crystal; space group; theory; result
WMo5Nb6; Imm2; DFT (PBEsol); mean atomic volume 16 Å^3/atom
CdPb6Se7; I4/mmm; DFT (r2SCAN); formation energy from the elements -0.7 eV atom⁻¹